DFT results

clean Cu(111), TiI4 adsorbed on a full inhibitor layer of butanethiol (bound by BuSH → C4H9S* + ½ H2; 6.1 per nm²), slab cell with a surface area of 1.48 nm²
functional: transition-state theory on r2SCAN+rVV10
remark: not checked against measurements; with estimated vibrations
log10 of the rate coefficient for molecular desorption in s⁻¹ at 250 °C: 12.8

a-HfO2 slab with 6.7 surface OH per nm², (cyclopentadienyl)trimethoxohafnium adsorbed on a full inhibitor layer of (dimethylamino)trimethylsilane (bound by SiMe3(NMe2) + H* → SiC3H9* + C2H7N; 2.5 per nm²), slab cell with a surface area of 1.19 nm²
functional: r2SCAN+rVV10
remark: not checked against measurements; one patch of a glass that a learned potential made
adsorption energy for molecular (undissociated) adsorption, negative if favorable: -0.90 eV

clean Ru(0001), HfCl4 adsorbed on a full inhibitor layer of 1,2-ethanedithiol (bound by ethanedithiol → C2H5S2* + ½ H2; 3.2 per nm²), less one molecule per cell,, slab cell with a surface area of 1.57 nm²
functional: rev-vdW-DF2//r2SCAN+rVV10
remark: not checked against measurements
adsorption energy for molecular (undissociated) adsorption, negative if favorable: -2.48 eV

clean W(110), reaction ZrCp(NMe2)3 → C11H22N3Zr* + H* (by C-H scission; ZrCp(NMe2)3 = (cyclopentadienyl)tris(dimethylamido)zirconium) at a full inhibitor layer of butanethiol (bound by BuSH → C4H9S* + ½ H2; 6.1 per nm²), less one molecule per cell,, A = 1.48 nm², P = 10 Pa
functional: transition-state theory on r2SCAN+rVV10
remark: not checked against measurements; from a constrained structure, not a true saddle; the final products' energy is unknown; the reference layer relaxed to a lower form; with estimated vibrations
log10 of the net turnover frequency in s⁻¹ at 150 °C, neglecting competing reactions: -56.7
log10 of the net turnover frequency in s⁻¹ at 250 °C, neglecting competing reactions: -47.3
log10 of the net turnover frequency in s⁻¹ at 350 °C, neglecting competing reactions: -40.8

dried non-crystalline SiO2 featuring exposed, strained Si sites and free OH groups at an areal density of 1.4 nm⁻², HfCl4 adsorbed, A = 1.45 nm², P = 10 Pa
functional: transition-state theory on rev-vdW-DF2//r2SCAN+rVV10
remark: not checked against measurements; one patch of a glass that a learned potential made; the slab has a lower form
log10 of the equilibrium site occupancy (fraction of sites) by the intact molecule at 250 °C, neglecting reactions: -4.5

amorphous RuO2 film on Ru(0001) bearing 3.8 OH/nm² (model of the native oxide on Ru), reaction [C6H5N]H* + Ru(EtCp)2 → [C6H5N]Ru(EtCp)* + EtCpH (Ru(EtCp)2 = bis(ethylcyclopentadienyl)ruthenium) at a full inhibitor layer of aniline (bound by aniline + OH* → C6H6N* + H2O; 3.8 per nm²), A = 1.57 nm², P = 10 Pa
functional: transition-state theory on rev-vdW-DF2//r2SCAN+rVV10
remark: not checked against measurements; a higher saddle may lie on the way; an unconfirmed saddle; its electronic state is in doubt; one patch of a glass that a learned potential made; with estimated vibrations
log10 of the rate constant from the adsorbed state in s⁻¹ at 250 °C: -8.7

bare TiN(100), reaction [C6H5O]* + MoCl5 → Cl* + [C6H5O]MoCl4 at a full inhibitor layer of phenol (bound by phenol → C6H5O* + ½ H2; 5.6 per nm²), less one molecule per cell,, 1.78 nm² cell, gas at 10 Pa
functional: transition-state theory on r2SCAN+rVV10
remark: not checked against measurements; each molecule is taken to wait as the bound ion; from a constrained structure, not a true saddle; its electronic state is in doubt; the adsorbed precursor is ionized, so this holds only at about one per cell; the top may be a constrained point on the way into the layer; with estimated vibrations
log10 of the net turnover frequency in s⁻¹ at 250 °C, neglecting competing reactions: -4.1
log10 of the net turnover frequency in s⁻¹ at 400 °C, neglecting competing reactions: -1.0
log10 of the net turnover frequency in s⁻¹ at 550 °C, neglecting competing reactions: -0.8

clean Mo(110), MoO2Cl2 adsorbed on a full inhibitor layer of pyridine (bound by pyridine → C5H4N* + ½ H2; 4.6 per nm²), slab cell with a surface area of 1.54 nm²
functional: r2SCAN+rVV10
remark: not checked against measurements; it binds more strongly between the inhibitors; the adsorbed precursor is ionized, so this holds only at about one per cell
adsorption energy for molecular (undissociated) adsorption, negative if favorable: -1.30 eV

clean Co(0001), reaction [C4H7O]* + MoO2Cl2 → Cl* + [C4H7O]MoO2Cl* at a full inhibitor layer of butanal (bound by butanal → C4H7O* + ½ H2; 6.1 per nm²), less one molecule per cell,, slab cell with a surface area of 1.47 nm²
functional: rev-vdW-DF2//r2SCAN+rVV10
remark: not checked against measurements; the reference layer relaxed to a lower form
ΔE_r for forming the adsorbed products from the non-interacting reactants: -1.14 eV

amorphous Al2O3 with 7.2 OH per nm², bis(acetylacetonato)dioxomolybdenum adsorbed on a full inhibitor layer of (dimethylamino)trimethylsilane (bound by SiMe3(NMe2) + H* → SiC3H9* + C2H7N; 2.7 per nm²), less one molecule per cell,, 1.11 nm² cell, gas at 10 Pa
functional: transition-state theory on optB88-vdW//r2SCAN+rVV10
remark: not checked against measurements; crowded by its periodic images; one patch of a glass that a learned potential made; the slab has a lower form; with estimated vibrations
log10 of the equilibrium site occupancy (fraction of sites) by the intact molecule at 250 °C, neglecting reactions: -0.1